SiH3CH3 adsorbed at the (011) face of PtSi with Si termination (axis convention b < a < c) was studied in rev-vdW-DF2, where its C-H bond length within the adsorbate equals 1.10 Å, its C-Si bond length within the adsorbate equals 1.88 Å and its longest Si-H bond length within the adsorbate equals 1.50 Å.